Relaxed structures from a DFT study of chd adsorbed on Ir(111) precovered with 3.1 acac per nm²

They can include metastable forms and reference structures, such as a clean host or a free molecule. Learned potentials proposed many of the starting structures, and made any amorphous part.

A slab (C31H43Ir150O10), relaxed in rev-vdW-DF2 with the first 100 atoms held:
234
Lattice="13.643 0 0 -6.8215 11.8152 0 0 0 32.5" pbc="T T F"
Ir 1.364 0.788 6
Ir 4.093 0.788 6
Ir 6.821 0.788 6
Ir 9.55 0.788 6
Ir 12.279 0.788 6
Ir 0 3.151 6
Ir 2.729 3.151 6
Ir 5.457 3.151 6
Ir 8.186 3.151 6
Ir 10.914 3.151 6
Ir -1.364 5.514 6
Ir 1.364 5.514 6
Ir 4.093 5.514 6
Ir 6.822 5.514 6
Ir 9.55 5.514 6
Ir -2.729 7.877 6
Ir 0 7.877 6
Ir 2.729 7.877 6
Ir 5.457 7.877 6
Ir 8.186 7.877 6
Ir -4.093 10.24 6
Ir -1.364 10.24 6
Ir 1.364 10.24 6
Ir 4.093 10.24 6
Ir 6.822 10.24 6
Ir 0 0 8.228
Ir 2.729 0 8.228
Ir 5.457 0 8.228
Ir 8.186 0 8.228
Ir 10.914 0 8.228
Ir -1.364 2.363 8.228
Ir 1.364 2.363 8.228
Ir 4.093 2.363 8.228
Ir 6.822 2.363 8.228
Ir 9.55 2.363 8.228
Ir -2.729 4.726 8.228
Ir 0 4.726 8.228
Ir 2.729 4.726 8.228
Ir 5.457 4.726 8.228
Ir 8.186 4.726 8.228
Ir -4.093 7.089 8.228
Ir -1.364 7.089 8.228
Ir 1.364 7.089 8.228
Ir 4.093 7.089 8.228
Ir 6.821 7.089 8.228
Ir -5.457 9.452 8.228
Ir -2.729 9.452 8.228
Ir 0 9.452 8.228
Ir 2.729 9.452 8.228
Ir 5.457 9.452 8.228
Ir 0 1.575 10.456
Ir 2.729 1.575 10.456
Ir 5.457 1.575 10.456
Ir 8.186 1.575 10.456
Ir 10.914 1.575 10.456
Ir -1.364 3.938 10.456
Ir 1.364 3.938 10.456
Ir 4.093 3.938 10.456
Ir 6.822 3.938 10.456
Ir 9.55 3.938 10.456
Ir -2.729 6.301 10.456
Ir 0 6.301 10.456
Ir 2.729 6.301 10.456
Ir 5.457 6.301 10.456
Ir 8.186 6.301 10.456
Ir -4.093 8.665 10.456
Ir -1.364 8.665 10.456
Ir 1.364 8.665 10.456
Ir 4.093 8.665 10.456
Ir 6.821 8.665 10.456
Ir -5.457 11.027 10.456
Ir -2.729 11.027 10.456
Ir 0 11.027 10.456
Ir 2.729 11.027 10.456
Ir 5.457 11.027 10.456
Ir 1.364 0.788 12.684
Ir 4.093 0.788 12.684
Ir 6.821 0.788 12.684
Ir 9.55 0.788 12.684
Ir 12.279 0.788 12.684
Ir 0 3.151 12.684
Ir 2.729 3.151 12.684
Ir 5.457 3.151 12.684
Ir 8.186 3.151 12.684
Ir 10.914 3.151 12.684
Ir -1.364 5.514 12.684
Ir 1.364 5.514 12.684
Ir 4.093 5.514 12.684
Ir 6.822 5.514 12.684
Ir 9.55 5.514 12.684
Ir -2.729 7.877 12.684
Ir 0 7.877 12.684
Ir 2.729 7.877 12.684
Ir 5.457 7.877 12.684
Ir 8.186 7.877 12.684
Ir -4.093 10.24 12.684
Ir -1.364 10.24 12.684
Ir 1.364 10.24 12.684
Ir 4.093 10.24 12.684
Ir 6.822 10.24 12.684
Ir 5.462 0.019 14.895
Ir 8.195 0.01 14.903
Ir 10.903 0.007 14.924
Ir 1.344 2.354 14.881
Ir 4.097 2.372 14.906
Ir 6.818 2.375 14.928
Ir 9.55 2.356 14.906
Ir 12.273 2.354 14.904
Ir -2.72 4.743 14.912
Ir 0.008 4.738 14.893
Ir 2.73 4.726 14.909
Ir 5.454 4.723 14.906
Ir 8.177 4.726 14.893
Ir -4.083 7.103 14.91
Ir -1.361 7.088 14.928
Ir 1.361 7.088 14.896
Ir 4.068 7.088 14.925
Ir 6.818 7.125 14.914
Ir -2.733 9.441 14.909
Ir -0.015 9.443 14.902
Ir 5.429 9.441 14.939
Ir 2.72 9.466 14.922
Ir 8.175 9.463 14.948
Ir -4.113 11.807 14.886
Ir 6.808 11.809 14.899
Ir 2.726 1.574 17.032
Ir 8.175 6.283 17.048
Ir -0.019 11.015 17.042
Ir -2.708 11.058 17.036
Ir 5.463 1.545 17.128
Ir 8.193 1.581 17.139
Ir 10.938 1.605 17.098
Ir -1.329 3.926 17.071
Ir 1.346 3.882 17.052
Ir 6.858 3.956 17.118
Ir 9.558 3.974 17.053
Ir 2.746 6.215 17.088
Ir -2.691 6.262 17.136
Ir 5.479 6.32 17.05
Ir 4.053 8.631 17.134
Ir -4.09 8.651 17.145
Ir -1.353 8.659 17.106
Ir 1.344 8.679 17.103
Ir 6.807 8.659 17.148
Ir 2.726 11.039 17.113
Ir 5.449 11.026 17.089
Ir -5.39 11.054 17.099
Ir 0.009 1.534 17.23
Ir 4.101 3.912 17.157
Ir 0.053 6.296 17.202
C 0.126 0.476 19.147
O 2.246 6.009 19.057
C 1.027 6.673 19.133
C 1.333 8.2 19.137
C 5.78 11.256 19.135
O -5.507 11.572 19.085
O 10.784 1.824 19.23
O 3.739 8.594 19.249
O 5.239 1.577 19.284
C 8.391 1.564 19.299
C 4.213 3.747 19.306
O 6.593 4.19 19.293
O -3.014 6.301 19.298
C -3.947 8.521 19.325
O -1.556 8.825 19.273
O 6.644 8.98 19.265
O 2.444 11.127 19.284
C 5.404 4.599 19.531
C 9.658 2.234 19.644
C -2.715 9.277 19.554
H 4.894 11.673 19.635
C 8.409 0.148 19.7
H 7.539 2.092 19.736
H 3.319 4.21 19.742
C -3.915 7.104 19.684
H 0.522 8.726 19.656
H -4.811 9.037 19.748
C 4.454 2.397 19.825
C 2.63 8.466 19.819
C 6.2 10.01 19.826
H 5.914 6.652 19.992
H -2.018 11.247 20.003
H 0.929 2.227 20.119
H -0.001 5.051 20.102
H 8.113 5.785 20.129
H 4.184 6.222 20.229
H -3.797 11.027 20.177
C 0.131 1.487 20.282
H -0.83 2.015 20.329
C 5.217 5.868 20.317
C 0.171 6.127 20.26
H -0.799 6.639 20.295
C -2.813 10.559 20.315
H 10.356 4.108 20.405
C 8.692 6.575 20.635
H 0.233 10.535 20.568
C 9.67 3.299 20.699
C 0.662 11.52 20.8
H 2.864 1.483 20.889
H 8.665 3.697 20.877
H 6.678 0.429 20.96
H 8.012 7.363 20.978
C 3.811 2 21.123
H 0.313 0.977 21.25
H 0.691 6.256 21.23
C 2.651 8.483 21.323
C 6.189 9.985 21.331
H 5.426 5.631 21.38
H -2.686 10.329 21.389
H 9.196 6.111 21.497
H 10.05 2.851 21.637
H 4.445 1.292 21.674
H 3.575 2.876 21.743
H 2.608 7.437 21.675
H 3.571 8.944 21.699
H 1.768 8.997 21.724
H 6.133 8.955 21.707
H 7.138 10.434 21.678
H 5.369 10.594 21.736
H 1.251 11.431 21.731
H -0.809 8.971 21.947
H -2.351 6.793 22.444
C -2.287 7.782 22.904
C -0.952 8.472 22.929
H -0.137 7.736 23.003
H -4.369 7.937 23.29
C -3.388 8.413 23.355
C -3.301 9.768 23.892
H 0.024 10.146 23.919
H -4.224 10.335 24.04
C -0.851 9.493 24.069
C -2.109 10.307 24.21
H -2.048 11.31 24.64
H -0.673 8.963 25.027

A slab (C31H43Ir150O10), relaxed in rev-vdW-DF2 with the first 100 atoms held:
234
Lattice="13.643 0 0 -6.8215 11.8152 0 0 0 32.5" pbc="T T F"
Ir 1.364 0.788 6
Ir 4.093 0.788 6
Ir 6.821 0.788 6
Ir 9.55 0.788 6
Ir 12.279 0.788 6
Ir 0 3.151 6
Ir 2.729 3.151 6
Ir 5.457 3.151 6
Ir 8.186 3.151 6
Ir 10.914 3.151 6
Ir -1.364 5.514 6
Ir 1.364 5.514 6
Ir 4.093 5.514 6
Ir 6.822 5.514 6
Ir 9.55 5.514 6
Ir -2.729 7.877 6
Ir 0 7.877 6
Ir 2.729 7.877 6
Ir 5.457 7.877 6
Ir 8.186 7.877 6
Ir -4.093 10.24 6
Ir -1.364 10.24 6
Ir 1.364 10.24 6
Ir 4.093 10.24 6
Ir 6.822 10.24 6
Ir 0 0 8.228
Ir 2.729 0 8.228
Ir 5.457 0 8.228
Ir 8.186 0 8.228
Ir 10.914 0 8.228
Ir -1.364 2.363 8.228
Ir 1.364 2.363 8.228
Ir 4.093 2.363 8.228
Ir 6.822 2.363 8.228
Ir 9.55 2.363 8.228
Ir -2.729 4.726 8.228
Ir 0 4.726 8.228
Ir 2.729 4.726 8.228
Ir 5.457 4.726 8.228
Ir 8.186 4.726 8.228
Ir -4.093 7.089 8.228
Ir -1.364 7.089 8.228
Ir 1.364 7.089 8.228
Ir 4.093 7.089 8.228
Ir 6.821 7.089 8.228
Ir -5.457 9.452 8.228
Ir -2.729 9.452 8.228
Ir 0 9.452 8.228
Ir 2.729 9.452 8.228
Ir 5.457 9.452 8.228
Ir 0 1.575 10.456
Ir 2.729 1.575 10.456
Ir 5.457 1.575 10.456
Ir 8.186 1.575 10.456
Ir 10.914 1.575 10.456
Ir -1.364 3.938 10.456
Ir 1.364 3.938 10.456
Ir 4.093 3.938 10.456
Ir 6.822 3.938 10.456
Ir 9.55 3.938 10.456
Ir -2.729 6.301 10.456
Ir 0 6.301 10.456
Ir 2.729 6.301 10.456
Ir 5.457 6.301 10.456
Ir 8.186 6.301 10.456
Ir -4.093 8.665 10.456
Ir -1.364 8.665 10.456
Ir 1.364 8.665 10.456
Ir 4.093 8.665 10.456
Ir 6.821 8.665 10.456
Ir -5.457 11.027 10.456
Ir -2.729 11.027 10.456
Ir 0 11.027 10.456
Ir 2.729 11.027 10.456
Ir 5.457 11.027 10.456
Ir 1.364 0.788 12.684
Ir 4.093 0.788 12.684
Ir 6.821 0.788 12.684
Ir 9.55 0.788 12.684
Ir 12.279 0.788 12.684
Ir 0 3.151 12.684
Ir 2.729 3.151 12.684
Ir 5.457 3.151 12.684
Ir 8.186 3.151 12.684
Ir 10.914 3.151 12.684
Ir -1.364 5.514 12.684
Ir 1.364 5.514 12.684
Ir 4.093 5.514 12.684
Ir 6.822 5.514 12.684
Ir 9.55 5.514 12.684
Ir -2.729 7.877 12.684
Ir 0 7.877 12.684
Ir 2.729 7.877 12.684
Ir 5.457 7.877 12.684
Ir 8.186 7.877 12.684
Ir -4.093 10.24 12.684
Ir -1.364 10.24 12.684
Ir 1.364 10.24 12.684
Ir 4.093 10.24 12.684
Ir 6.822 10.24 12.684
Ir 5.462 0.019 14.895
Ir 8.196 0.01 14.903
Ir 10.903 0.007 14.924
Ir 1.344 2.355 14.881
Ir 4.097 2.372 14.906
Ir 6.818 2.375 14.928
Ir 9.551 2.357 14.906
Ir 12.273 2.355 14.904
Ir -2.72 4.743 14.912
Ir 0.008 4.738 14.893
Ir 2.73 4.726 14.909
Ir 5.454 4.724 14.906
Ir 8.178 4.726 14.893
Ir -4.083 7.103 14.91
Ir -1.361 7.088 14.929
Ir 1.361 7.088 14.896
Ir 4.068 7.088 14.925
Ir 6.819 7.125 14.914
Ir -2.732 9.441 14.909
Ir -0.015 9.443 14.902
Ir 5.429 9.441 14.939
Ir 2.721 9.466 14.922
Ir 8.175 9.463 14.948
Ir -4.113 11.807 14.886
Ir 6.809 11.81 14.899
Ir 2.726 1.575 17.032
Ir 8.175 6.283 17.049
Ir -0.019 11.015 17.042
Ir -2.707 11.059 17.036
Ir 5.463 1.546 17.128
Ir 8.194 1.581 17.139
Ir 10.939 1.606 17.098
Ir -1.328 3.927 17.071
Ir 1.346 3.883 17.053
Ir 6.859 3.956 17.117
Ir 9.559 3.974 17.053
Ir 2.747 6.215 17.088
Ir -2.691 6.263 17.138
Ir 5.48 6.32 17.051
Ir 4.054 8.631 17.133
Ir -4.089 8.651 17.146
Ir -1.352 8.66 17.106
Ir 1.344 8.68 17.103
Ir 6.808 8.659 17.148
Ir 2.726 11.039 17.113
Ir 5.449 11.026 17.089
Ir -5.39 11.055 17.099
Ir 0.009 1.535 17.23
Ir 4.102 3.912 17.157
Ir 0.053 6.296 17.203
C 0.127 0.476 19.147
O 2.247 6.01 19.057
C 1.028 6.674 19.133
C 1.335 8.2 19.137
C 5.781 11.256 19.135
O -5.507 11.571 19.085
O 10.785 1.825 19.23
O 3.741 8.594 19.248
O 5.241 1.582 19.284
C 8.392 1.565 19.298
C 4.22 3.755 19.306
O 6.599 4.197 19.294
O -3.017 6.304 19.3
C -3.944 8.527 19.324
O -1.553 8.826 19.271
O 6.646 8.98 19.265
O 2.445 11.128 19.283
C 5.411 4.606 19.534
C 9.659 2.237 19.641
C -2.711 9.283 19.55
H 4.894 11.674 19.635
C 8.411 0.149 19.7
H 7.54 2.093 19.735
H 3.326 4.217 19.742
C -3.908 7.113 19.696
H 0.524 8.728 19.656
H -4.807 9.045 19.748
C 4.458 2.404 19.825
C 2.632 8.466 19.819
C 6.201 10.01 19.826
H 5.926 6.655 20.003
H -2.016 11.256 19.988
H 0.93 2.227 20.119
H -0.003 5.051 20.099
H 8.117 5.811 20.177
H 4.193 6.23 20.231
H -3.791 11.031 20.184
C 0.132 1.487 20.282
H -0.828 2.015 20.33
C 5.224 5.873 20.322
C 0.172 6.126 20.26
H -0.796 6.641 20.299
C -2.804 10.566 20.309
H 10.363 4.109 20.402
H 0.237 10.537 20.573
C 9.668 3.307 20.691
C 8.715 6.595 20.671
C 0.665 11.523 20.802
H 2.867 1.494 20.889
H 8.663 3.713 20.855
H 6.68 0.431 20.961
H 8.051 7.39 21.028
C 3.815 2.008 21.124
H 0.314 0.976 21.25
H 0.695 6.25 21.23
C 2.654 8.483 21.322
C 6.189 9.986 21.331
H 5.428 5.632 21.386
H -2.661 10.337 21.382
H 9.232 6.125 21.523
H 10.032 2.859 21.635
H 4.448 1.297 21.673
H 3.583 2.883 21.745
H 2.598 7.438 21.675
H 3.581 8.932 21.698
H 1.779 9.008 21.724
H 6.135 8.955 21.707
H 7.136 10.438 21.679
H 5.366 10.592 21.734
H 1.255 11.438 21.733
H -0.756 8.958 21.949
H -2.384 6.859 22.515
C -0.898 8.479 22.941
H -0.117 7.707 23.008
C -2.264 7.852 22.955
H -4.329 8.114 23.374
C -3.325 8.543 23.414
C -3.163 9.902 23.923
H 0.178 10.115 23.889
C -0.725 9.51 24.062
H -4.054 10.516 24.077
C -1.94 10.388 24.211
H -1.821 11.394 24.621
H -0.558 8.985 25.026

A slab (C31H43Ir150O10), relaxed in rev-vdW-DF2 with the first 100 atoms held:
234
Lattice="13.643 0 0 -6.8215 11.8152 0 0 0 32.5" pbc="T T F"
Ir 1.364 0.788 6
Ir 4.093 0.788 6
Ir 6.821 0.788 6
Ir 9.55 0.788 6
Ir 12.279 0.788 6
Ir 0 3.151 6
Ir 2.729 3.151 6
Ir 5.457 3.151 6
Ir 8.186 3.151 6
Ir 10.914 3.151 6
Ir -1.364 5.514 6
Ir 1.364 5.514 6
Ir 4.093 5.514 6
Ir 6.822 5.514 6
Ir 9.55 5.514 6
Ir -2.729 7.877 6
Ir 0 7.877 6
Ir 2.729 7.877 6
Ir 5.457 7.877 6
Ir 8.186 7.877 6
Ir -4.093 10.24 6
Ir -1.364 10.24 6
Ir 1.364 10.24 6
Ir 4.093 10.24 6
Ir 6.822 10.24 6
Ir 0 0 8.228
Ir 2.729 0 8.228
Ir 5.457 0 8.228
Ir 8.186 0 8.228
Ir 10.914 0 8.228
Ir -1.364 2.363 8.228
Ir 1.364 2.363 8.228
Ir 4.093 2.363 8.228
Ir 6.822 2.363 8.228
Ir 9.55 2.363 8.228
Ir -2.729 4.726 8.228
Ir 0 4.726 8.228
Ir 2.729 4.726 8.228
Ir 5.457 4.726 8.228
Ir 8.186 4.726 8.228
Ir -4.093 7.089 8.228
Ir -1.364 7.089 8.228
Ir 1.364 7.089 8.228
Ir 4.093 7.089 8.228
Ir 6.821 7.089 8.228
Ir -5.457 9.452 8.228
Ir -2.729 9.452 8.228
Ir 0 9.452 8.228
Ir 2.729 9.452 8.228
Ir 5.457 9.452 8.228
Ir 0 1.575 10.456
Ir 2.729 1.575 10.456
Ir 5.457 1.575 10.456
Ir 8.186 1.575 10.456
Ir 10.914 1.575 10.456
Ir -1.364 3.938 10.456
Ir 1.364 3.938 10.456
Ir 4.093 3.938 10.456
Ir 6.822 3.938 10.456
Ir 9.55 3.938 10.456
Ir -2.729 6.301 10.456
Ir 0 6.301 10.456
Ir 2.729 6.301 10.456
Ir 5.457 6.301 10.456
Ir 8.186 6.301 10.456
Ir -4.093 8.665 10.456
Ir -1.364 8.665 10.456
Ir 1.364 8.665 10.456
Ir 4.093 8.665 10.456
Ir 6.821 8.665 10.456
Ir -5.457 11.027 10.456
Ir -2.729 11.027 10.456
Ir 0 11.027 10.456
Ir 2.729 11.027 10.456
Ir 5.457 11.027 10.456
Ir 1.364 0.788 12.684
Ir 4.093 0.788 12.684
Ir 6.821 0.788 12.684
Ir 9.55 0.788 12.684
Ir 12.279 0.788 12.684
Ir 0 3.151 12.684
Ir 2.729 3.151 12.684
Ir 5.457 3.151 12.684
Ir 8.186 3.151 12.684
Ir 10.914 3.151 12.684
Ir -1.364 5.514 12.684
Ir 1.364 5.514 12.684
Ir 4.093 5.514 12.684
Ir 6.822 5.514 12.684
Ir 9.55 5.514 12.684
Ir -2.729 7.877 12.684
Ir 0 7.877 12.684
Ir 2.729 7.877 12.684
Ir 5.457 7.877 12.684
Ir 8.186 7.877 12.684
Ir -4.093 10.24 12.684
Ir -1.364 10.24 12.684
Ir 1.364 10.24 12.684
Ir 4.093 10.24 12.684
Ir 6.822 10.24 12.684
Ir 5.462 0.019 14.895
Ir 8.195 0.01 14.903
Ir 10.903 0.007 14.924
Ir 1.344 2.354 14.881
Ir 4.097 2.372 14.906
Ir 6.818 2.375 14.928
Ir 9.55 2.356 14.906
Ir 12.273 2.355 14.904
Ir -2.72 4.743 14.912
Ir 0.008 4.738 14.893
Ir 2.73 4.726 14.909
Ir 5.454 4.724 14.906
Ir 8.178 4.726 14.893
Ir -4.083 7.103 14.91
Ir -1.361 7.088 14.928
Ir 1.361 7.088 14.896
Ir 4.068 7.088 14.925
Ir 6.819 7.125 14.914
Ir -2.732 9.441 14.909
Ir -0.014 9.443 14.902
Ir 5.429 9.441 14.939
Ir 2.721 9.466 14.922
Ir 8.175 9.463 14.948
Ir -4.113 11.807 14.886
Ir 6.808 11.81 14.899
Ir 2.726 1.574 17.032
Ir 8.175 6.283 17.049
Ir -0.019 11.015 17.042
Ir -2.707 11.058 17.036
Ir 5.463 1.546 17.128
Ir 8.194 1.581 17.139
Ir 10.938 1.606 17.098
Ir -1.328 3.927 17.071
Ir 1.346 3.883 17.053
Ir 6.859 3.956 17.117
Ir 9.559 3.974 17.053
Ir 2.747 6.215 17.088
Ir -2.691 6.263 17.138
Ir 5.48 6.32 17.051
Ir 4.054 8.631 17.133
Ir -4.089 8.651 17.146
Ir -1.352 8.66 17.105
Ir 1.344 8.68 17.103
Ir 6.808 8.659 17.148
Ir 2.726 11.039 17.113
Ir 5.449 11.026 17.089
Ir -5.389 11.054 17.099
Ir 0.009 1.534 17.23
Ir 4.102 3.912 17.157
Ir 0.053 6.296 17.202
C 0.127 0.475 19.147
O 2.247 6.009 19.056
C 1.028 6.673 19.132
C 1.335 8.199 19.137
C 5.781 11.256 19.135
O -5.507 11.572 19.085
O 10.784 1.824 19.23
O 3.741 8.593 19.248
O 5.241 1.582 19.284
C 8.391 1.564 19.298
C 4.219 3.754 19.306
O 6.599 4.196 19.294
O -3.017 6.304 19.299
C -3.944 8.526 19.324
O -1.553 8.824 19.271
O 6.646 8.98 19.265
O 2.445 11.127 19.284
C 5.411 4.605 19.534
C 9.658 2.236 19.641
C -2.711 9.282 19.55
H 4.894 11.674 19.635
C 8.411 0.149 19.7
H 7.539 2.092 19.735
H 3.325 4.217 19.742
C -3.908 7.112 19.695
H 0.524 8.727 19.657
H -4.807 9.044 19.748
C 4.458 2.403 19.825
C 2.632 8.465 19.819
C 6.2 10.01 19.826
H 5.925 6.654 20.003
H -2.015 11.255 19.987
H 0.929 2.227 20.119
H -0.003 5.049 20.096
H 8.116 5.809 20.172
H 4.192 6.229 20.232
H -3.79 11.03 20.184
C 0.132 1.487 20.282
H -0.829 2.015 20.329
C 5.224 5.872 20.322
C 0.172 6.123 20.259
H -0.796 6.639 20.299
C -2.804 10.565 20.309
H 10.362 4.109 20.402
H 0.239 10.535 20.576
C 9.667 3.306 20.692
C 8.713 6.593 20.668
C 0.666 11.522 20.803
H 2.867 1.495 20.89
H 8.663 3.712 20.857
H 6.679 0.429 20.961
H 8.047 7.388 21.023
C 3.815 2.008 21.124
H 0.313 0.977 21.25
H 0.695 6.245 21.228
C 2.654 8.481 21.322
C 6.188 9.986 21.331
H 5.428 5.632 21.386
H -2.659 10.337 21.382
H 9.228 6.124 21.52
H 10.033 2.858 21.635
H 4.447 1.297 21.674
H 3.583 2.884 21.745
H 2.592 7.436 21.675
H 3.583 8.926 21.698
H 1.782 9.011 21.724
H 6.134 8.955 21.707
H 7.135 10.437 21.679
H 5.366 10.591 21.734
H 1.256 11.44 21.734
H -0.755 8.947 21.935
H -2.38 6.847 22.503
C -2.26 7.84 22.943
C -0.895 8.468 22.926
H -0.113 7.697 22.991
H -4.324 8.099 23.366
C -3.321 8.53 23.404
C -3.158 9.889 23.914
H 0.182 10.105 23.872
C -0.721 9.499 24.048
H -4.049 10.502 24.07
C -1.935 10.375 24.2
H -1.817 11.381 24.61
H -0.55 8.974 25.011

A slab (C31H43Ir150O10), relaxed in rev-vdW-DF2 with the first 100 atoms held:
234
Lattice="13.643 0 0 -6.8215 11.8152 0 0 0 32.5" pbc="T T F"
Ir 1.364 0.788 6
Ir 4.093 0.788 6
Ir 6.821 0.788 6
Ir 9.55 0.788 6
Ir 12.279 0.788 6
Ir 0 3.151 6
Ir 2.729 3.151 6
Ir 5.457 3.151 6
Ir 8.186 3.151 6
Ir 10.914 3.151 6
Ir -1.364 5.514 6
Ir 1.364 5.514 6
Ir 4.093 5.514 6
Ir 6.822 5.514 6
Ir 9.55 5.514 6
Ir -2.729 7.877 6
Ir 0 7.877 6
Ir 2.729 7.877 6
Ir 5.457 7.877 6
Ir 8.186 7.877 6
Ir -4.093 10.24 6
Ir -1.364 10.24 6
Ir 1.364 10.24 6
Ir 4.093 10.24 6
Ir 6.822 10.24 6
Ir 0 0 8.228
Ir 2.729 0 8.228
Ir 5.457 0 8.228
Ir 8.186 0 8.228
Ir 10.914 0 8.228
Ir -1.364 2.363 8.228
Ir 1.364 2.363 8.228
Ir 4.093 2.363 8.228
Ir 6.822 2.363 8.228
Ir 9.55 2.363 8.228
Ir -2.729 4.726 8.228
Ir 0 4.726 8.228
Ir 2.729 4.726 8.228
Ir 5.457 4.726 8.228
Ir 8.186 4.726 8.228
Ir -4.093 7.089 8.228
Ir -1.364 7.089 8.228
Ir 1.364 7.089 8.228
Ir 4.093 7.089 8.228
Ir 6.821 7.089 8.228
Ir -5.457 9.452 8.228
Ir -2.729 9.452 8.228
Ir 0 9.452 8.228
Ir 2.729 9.452 8.228
Ir 5.457 9.452 8.228
Ir 0 1.575 10.456
Ir 2.729 1.575 10.456
Ir 5.457 1.575 10.456
Ir 8.186 1.575 10.456
Ir 10.914 1.575 10.456
Ir -1.364 3.938 10.456
Ir 1.364 3.938 10.456
Ir 4.093 3.938 10.456
Ir 6.822 3.938 10.456
Ir 9.55 3.938 10.456
Ir -2.729 6.301 10.456
Ir 0 6.301 10.456
Ir 2.729 6.301 10.456
Ir 5.457 6.301 10.456
Ir 8.186 6.301 10.456
Ir -4.093 8.665 10.456
Ir -1.364 8.665 10.456
Ir 1.364 8.665 10.456
Ir 4.093 8.665 10.456
Ir 6.821 8.665 10.456
Ir -5.457 11.027 10.456
Ir -2.729 11.027 10.456
Ir 0 11.027 10.456
Ir 2.729 11.027 10.456
Ir 5.457 11.027 10.456
Ir 1.364 0.788 12.684
Ir 4.093 0.788 12.684
Ir 6.821 0.788 12.684
Ir 9.55 0.788 12.684
Ir 12.279 0.788 12.684
Ir 0 3.151 12.684
Ir 2.729 3.151 12.684
Ir 5.457 3.151 12.684
Ir 8.186 3.151 12.684
Ir 10.914 3.151 12.684
Ir -1.364 5.514 12.684
Ir 1.364 5.514 12.684
Ir 4.093 5.514 12.684
Ir 6.822 5.514 12.684
Ir 9.55 5.514 12.684
Ir -2.729 7.877 12.684
Ir 0 7.877 12.684
Ir 2.729 7.877 12.684
Ir 5.457 7.877 12.684
Ir 8.186 7.877 12.684
Ir -4.093 10.24 12.684
Ir -1.364 10.24 12.684
Ir 1.364 10.24 12.684
Ir 4.093 10.24 12.684
Ir 6.822 10.24 12.684
Ir 5.462 0.019 14.895
Ir 8.196 0.01 14.903
Ir 10.903 0.007 14.924
Ir 1.344 2.355 14.882
Ir 4.097 2.372 14.906
Ir 6.818 2.375 14.928
Ir 9.551 2.357 14.906
Ir 12.273 2.355 14.904
Ir -2.72 4.743 14.912
Ir 0.008 4.738 14.893
Ir 2.73 4.726 14.909
Ir 5.454 4.724 14.906
Ir 8.178 4.726 14.893
Ir -4.083 7.103 14.91
Ir -1.361 7.089 14.929
Ir 1.361 7.088 14.896
Ir 4.068 7.088 14.926
Ir 6.819 7.125 14.914
Ir -2.732 9.441 14.909
Ir -0.014 9.443 14.902
Ir 5.43 9.441 14.939
Ir 2.721 9.466 14.922
Ir 8.175 9.463 14.948
Ir -4.113 11.807 14.886
Ir 6.809 11.81 14.899
Ir 2.726 1.575 17.032
Ir 8.175 6.283 17.049
Ir -0.019 11.015 17.042
Ir -2.707 11.058 17.037
Ir 5.463 1.546 17.128
Ir 8.194 1.581 17.139
Ir 10.939 1.606 17.097
Ir -1.328 3.927 17.071
Ir 1.346 3.883 17.053
Ir 6.859 3.956 17.117
Ir 9.559 3.974 17.053
Ir 2.747 6.215 17.088
Ir -2.691 6.263 17.138
Ir 5.48 6.32 17.051
Ir 4.054 8.631 17.133
Ir -4.088 8.651 17.145
Ir -1.352 8.66 17.105
Ir 1.345 8.68 17.103
Ir 6.808 8.659 17.148
Ir 2.726 11.039 17.113
Ir 5.449 11.026 17.09
Ir -5.389 11.054 17.099
Ir 0.01 1.534 17.23
Ir 4.102 3.912 17.157
Ir 0.053 6.297 17.203
C 0.127 0.475 19.147
O 2.247 6.011 19.058
C 1.029 6.674 19.134
C 1.336 8.201 19.137
C 5.782 11.255 19.135
O -5.506 11.571 19.085
O 10.785 1.824 19.23
O 3.742 8.594 19.248
O 5.24 1.582 19.284
C 8.392 1.564 19.298
C 4.222 3.757 19.305
O 6.601 4.199 19.295
O -3.016 6.305 19.299
C -3.944 8.527 19.323
O -1.553 8.831 19.272
O 6.647 8.979 19.265
O 2.445 11.128 19.284
C 5.414 4.607 19.535
C 9.659 2.238 19.639
C -2.711 9.284 19.554
H 4.895 11.673 19.635
C 8.412 0.15 19.701
H 7.54 2.093 19.735
H 3.328 4.22 19.742
C -3.903 7.114 19.701
H 0.525 8.729 19.657
H -4.807 9.045 19.748
C 4.46 2.406 19.826
C 2.633 8.466 19.819
C 6.202 10.009 19.826
H 5.932 6.654 20.01
H -2.013 11.252 20.012
H 0.93 2.227 20.119
H -0.004 5.054 20.101
H 8.119 5.823 20.195
H 4.196 6.233 20.231
H -3.791 11.031 20.19
C 0.133 1.487 20.282
H -0.828 2.014 20.33
C 5.227 5.873 20.326
C 0.173 6.128 20.261
H -0.794 6.645 20.302
C -2.807 10.562 20.322
H 10.368 4.108 20.401
H 0.241 10.537 20.579
C 9.667 3.309 20.688
C 8.728 6.6 20.686
H 8.664 3.72 20.846
C 0.668 11.524 20.805
H 2.866 1.505 20.894
H 6.682 0.432 20.963
C 3.818 2.013 21.126
H 8.074 7.398 21.056
H 0.315 0.976 21.25
H 0.696 6.252 21.231
C 2.656 8.483 21.322
C 6.19 9.985 21.331
H 5.426 5.631 21.39
H -2.676 10.325 21.395
H 9.253 6.122 21.529
H 10.026 2.861 21.634
H 4.448 1.299 21.674
H 3.592 2.89 21.748
H 2.596 7.438 21.675
H 3.585 8.929 21.697
H 1.783 9.012 21.724
H 6.134 8.954 21.706
H 7.138 10.434 21.678
H 5.369 10.592 21.735
H 1.259 11.443 21.736
H -0.747 8.954 21.96
H -2.325 6.828 22.568
H -0.072 7.729 23.027
C -2.222 7.829 22.994
C -0.869 8.484 22.958
H -4.287 8.051 23.434
C -3.292 8.503 23.457
C -3.153 9.871 23.948
H 0.182 10.154 23.875
C -0.707 9.532 24.066
H -4.055 10.467 24.105
C -1.938 10.385 24.217
H -1.836 11.398 24.613
H -0.517 9.023 25.034
